Crystal	Symmetry	System	Functional	Minimum Ti–N distance at maximum stress among atoms that are neighbors in the unstrained crystal [angstrom]	Longest Ti-N distance at maximum stress among pairs that are neighbours in the undeformed lattice [angstrom]	Minimum Ti–B distance at maximum stress among atoms that are neighbors in the unstrained crystal [angstrom]	Longest Ti-B distance at maximum stress among pairs that are neighbours in the undeformed lattice [angstrom]
TiN	Fm-3m, No. 225	ordered alloy formed by replacing 1 out of every 8 N atoms with B, neutral Ti8N7B cell of symmetry Fm-3m, in tension along [100], other stresses relaxed	r2SCAN meta-GGA	2.05	2.66	2.12	2.24